{"formula": "UPt3", "sg": "P63/mmc", "case": "(0001) surface, 5.0 Å film", "xc": "r2SCAN meta-GGA", "magnetic moment [μB/atom]": 0.5}